Zn2GeSiN4 (space group P21, No. 4) / r²SCAN / energy separation ΔE to the next valence band: 0.00 eV
Sn2PaK3S6 (space group C2/m, No. 12) / r2SCAN+rVV10 / energy separation ΔE to the next valence band: 0.64 eV
SrCaGe (space group Pnma) / r²SCAN / energy separation ΔE to the next valence band: 0.00 eV
Ir2Sr3H12 (space group P-3m1, No. 164) / r²SCAN / energy separation ΔE to the next valence band: 0.00 eV
Th2H2SeS2 (space group R-3m, No. 166) / r2SCAN+rVV10 / energy separation ΔE to the next valence band: 0.00 eV
orthorhombic potassium magnesium chloride / r²SCAN / energy separation ΔE to the next valence band: 0.00 eV
Ca5Sn2As6 (space group Pbam) / r2SCAN+rVV10 / energy separation ΔE to the next valence band: 0.00 eV
Sr2P2Se6 (space group R-3) / r2SCAN+rVV10 / energy separation ΔE to the next valence band: 0.30 eV
BeLiAs (space group P4/nmm, No. 129) / r²SCAN / energy separation ΔE to the next valence band: 0.00 eV
AgSbF6 (space group R-3) / r²SCAN / energy separation ΔE to the next valence band: 0.00 eV
ThCaRb2O4 (space group P2/m, No. 10) / r²SCAN / energy separation ΔE to the next valence band: 0.40 eV
NaNO (space group P21/c) / r²SCAN / energy separation ΔE to the next valence band: 0.00 eV
Zn3(BO3)(PO4) (space group Cm) / r²SCAN / energy separation ΔE to the next valence band: 0.07 eV
Cd3(BO3)2 (space group Pnnm) / r²SCAN / energy separation ΔE to the next valence band: 0.52 eV
TlK3S3 (space group C2/m, No. 12) / r2SCAN+rVV10 / energy separation ΔE to the next valence band: 0.00 eV
ZrNaRbS3 (space group C2/c, No. 15) / r2SCAN+rVV10 / energy separation ΔE to the next valence band: 0.06 eV